First-principles data

[ωB97X-D3(BJ)] the gas-phase protolysis SiH(CH3)3 + PH3 → CH3SiH(CH3)PH2 + CH4: ΔSr(T = 298 K, P = 1 bar) = 5.6 J/(mol K), ΔZPVE from reactants to products = 5.1 kJ/mol
[rev-vdW-DF2//r2SCAN+rVV10] otherwise clean InSb(110) surface, reaction C2H5* → H* + C2H4(g) (β-hydride elimination; the group's β H atom goes to a surface Sb atom that is three or more bonds from its site) at two bonded surface atoms (In-C2H5 and bare Sb), 1.80 nm² surface cell (remark: not checked against measurements; the initial surface has a lower form): energy of reaction to the separated products = 1.48 eV, energy change of reaction to the separated products at the most favorable site identified = 1.19 eV, pre-desorption reaction energy (to adsorbed products) = 1.38 eV
[HSE] YAl₃N₄ (Cm), Au_Al, chemically ordered alloy, 2a site, 4 N neighbors, mean bond length 1.96 Å, elemental reservoirs (remark: not checked against measurements): defect formation enthalpy with the Fermi energy at midgap = 5.45 eV, most stable charge state with the Fermi level at midgap = -2 e, formation energy (charge +4, Fermi level at VBM) = 4.13 eV, formation energy (charge +3, Fermi level at VBM) = 4.41 eV, formation energy (charge -1, Fermi level at VBM) = 7.60 eV, formation energy (charge -2, Fermi level at VBM) = 9.18 eV
[harmonic transition-state theory on optB88-vdW//rev-vdW-DF2] HCHO* → CH₂* + O* on Mo(110) precovered with 6.2 I/nm², surface cell area 1.12 nm² (remark: the same calculation in rev-vdW-DF2 missed its lab check on clean surfaces' barriers): log10 kf(200 °C) in s⁻¹ = 10.2, log10 kf(300 °C) in s⁻¹ = 10.8, log10 kf(400 °C) in s⁻¹ = 11.2, 300 °C reverse rate constant per site at unit coverages, log10(k/s⁻¹) = -5.5
[rev-vdW-DF2//r2SCAN+rVV10] fivefold-coordinated site on CrF₃(011̄2), reaction Cr* + 3 F* + CH4(g) → Cr vacancy + CrF2(CH3)(g) + HF(g) at a top Cr atom (originally bonded to 5 F), 1.27 nm² surface cell (remark: r2SCAN+rVV10 missed its lab check on which materials etch; includes a rearrangement of the surface; its electronic state is in doubt): overall ΔE per removed atom = 6.29 eV
[r2SCAN with a full core hole] amorphous indium gallium zinc oxide with an atomic ratio of In:Ga:Zn = 2:1:3, O atom (of a hydroxyl; neighbours Ga at 2.04 Å (which has 5 O), Zn at 2.17 Å (6 O), In at 2.36 Å (5 O); H at 0.972 Å; 0.97 Å from the defect) at interstitial H (charge +1; as a hydroxyl; nearest metals Ga at 2.5 Å, In at 2.5 Å, Ga at 2.8 Å, Zn at 2.9 Å and In at 2.9 Å) (remark: such values missed their lab check; a learned potential made the glass): O K-edge onset energy relative to that of the same atom in the defect-free cell = 1.77 eV, O K-edge absorption centroid shift relative to the same atom without the defect = 0.75 eV
[rev-vdW-DF2] (2×1) Si(001) with H termination everywhere else, band of the twist of SiH2 bonded to Cl and Sn (one mode per cell) at the reacting site after the step SiH2Cl2(g) → SiH2Cl* + Cl* (at the two atoms of one dimer (bare Si and bare Sn)), cell area 2.4 nm² (remark: not checked against measurements; the product may have lower forms): out-of-plane IR intensity per cell = 0.4 km/mol
[LAK on r2SCAN geometries] amorphous indium gallium zinc oxide with an atomic ratio of In:Ga:Zn = 3:1:2, O atom (bonded to 3 In and 1 Zn; 3.83 Å from the defect) at an O vacancy with one H 2.8 Å away (charge -1; as H on metal; the missing O was bonded to 1 In, 1 Ga and 2 Zn; the metals nearest to the vacant site are Ga at 1.5 Å, In at 1.8 Å, Zn at 2.7 Å, Zn at 2.9 Å and Zn at 3.0 Å) (remark: such values missed their lab check; a learned potential made the glass; it may ionize in a larger cell; metals trap two of the electrons, and in HSE06 such forms are almost never as stable as charge +1): NQCC C_Q for ¹⁷O = 3.49 MHz
[rev-vdW-DF2 with HSE06 band edges] MgZn₃Se₄ (P4̄3m), Sn_Zn, ordered alloy, chemical potentials referenced to the elemental phases (remark: not checked against measurements): defect formation enthalpy with the Fermi energy at midgap = 1.66 eV, most stable charge state with the Fermi level at midgap = 1 e
[harmonic transition-state theory on RPBE//rev-vdW-DF2] reaction Al(CH3CH(CH2)CH3)2(Me-amd)* → Al(CH3CH(CH2)CH3)2* + Me-amd* on Al-terminated Ni2Al3(10-11), Me-amd: N,N'-dimethylacetamidinate: log10 kf(200 °C) in s⁻¹ = 12.3, log10 kf(300 °C) in s⁻¹ = 12.7, log10 kf(400 °C) in s⁻¹ = 13.0, 300 °C reverse rate constant per site at unit coverages, log10(k/s⁻¹) = 3.8, base-10 logarithm of the reactive sticking coefficient at 300 °C = -7.0
[PBEsol at r2SCAN's lattice] 2H-aluminum nitride, (Sc_Al + Nᵢ) complex, Cs geometry, charge q = +1: length of the defect's N-N bond = 1.263 Å
[PBEsol on HSE06 geometries] a-Al₂O₃ on a-InGaZnO₄, O vacancy with added S (charge +4; 5.3 Å into the amorphous Al2O3 from the interface; nearest its centre are S at 0.0 Å, O at 1.6 Å and O at 1.6 Å) in a stack (remark: atoms' shifts narrowly missed their lab check; one small model of the interface; includes a wider rearrangement of the stack; atoms move off their sites): initial-state contribution to the defect-induced O 1s binding-energy shift ΔEB of an individual atom 1.6 Å from the defect center (algebraically lower of 2 distinct shifts at that distance) = 3.44 eV, defect-induced initial-state O 1s binding-energy shift for one atom 1.6 Å from the defect center (higher-valued of 2 site types at that distance) = 3.82 eV, defect-induced Al 2p core-level binding-energy shift without final-state effects, for an individual atom 2.4 Å from the defect centre = 0.83 eV, defect-induced Al 2p core-level binding-energy shift without final-state effects, for an individual atom 2.5 Å from the defect centre = 1.88 eV, initial-state O 1s core-level shift (CLS) in binding energy due to the defect for a single atom at 2.7 Å from its centre (3rd highest in value of 3 inequivalent sites there) = 0.90 eV, initial-state contribution to the defect-induced O 1s binding-energy shift ΔEB of an individual atom 2.7 Å from the defect center (algebraically 2nd highest of 3 distinct shifts at that distance) = 1.22 eV
[LAK on r2SCAN geometries] amorphous indium gallium zinc oxide with an atomic ratio of In:Ga:Zn = 2:3:1, O atom (bonded to 3 Ga; 2.57 Å from the defect) at an O vacancy holding one H (charge +1; as H on metal; the missing O was bonded to 2 Ga and 1 Zn; nearest metals Ga at 1.7 Å, Ga at 1.7 Å, Zn at 2.6 Å, Ga at 3.5 Å and Zn at 3.5 Å) (remark: such values missed their lab check; a learned potential made the glass; includes a lasting rearrangement of the glass): NQCC C_Q for ¹⁷O = 5.28 MHz
[r2SCAN ΔSCF] amorphous Al2O3 between W(110) electrodes with 6.2 more O per nm², O atom (bonded to 1 Si at 1.61 Å and 2 Al at 1.83 to 1.97 Å; bonded to the added Si; 3.8 Å into the amorphous Al2O3 from the electrode's outer plane) at Si on Al's site (3.1 Å into the amorphous Al2O3 from the electrode's outer plane) in a stack (remark: atoms' shifts narrowly missed their lab check; one small model of the interface; the stack has a lower, rebuilt form; includes a wider rearrangement of the stack; the shift's zero is unsure by a few tenths of an eV): O 1s core-level shift relative to the mean binding energy 3 to 5.5 Å from the metal in defect-free amorphous Al₂O₃ = 0.83 eV
[r²SCAN] amorphous indium gallium zinc oxide with an atomic ratio of In:Ga:Zn = 5:1:6, O atom (of a hydroxyl; neighbours Zn at 2.03 Å (which has 4 O), In at 2.28 Å (5 O), In at 2.28 Å (5 O); H at 0.986 Å; 0.99 Å from the defect) at an O vacancy holding two H (charge 0; as one H on metal and a hydroxyl; the missing O was bonded to 2 In and 1 Ga; nearest metals Ga at 1.9 Å, In at 2.3 Å, In at 2.5 Å, Zn at 3.2 Å and Zn at 3.8 Å) (remark: not checked against measurements; a learned potential made the glass; it may ionize in a larger cell; with the core hole its sign may differ): initial-state contribution to the O 1s binding energy shift from the average over O atoms in the defect-free film = 0.90 eV, initial-state chemical shift of the O 1s XPS binding energy from the same atom's defect-free value = 1.16 eV
[rev-vdW-DF2//r2SCAN+rVV10] CO on 4H-polytype SiC(0001̄) whose top C atoms each carry one H, molecularly adsorbed at 1.02 per nm² (remark: not checked against measurements): adsorption energy, negative when adsorption is favourable = -0.10 eV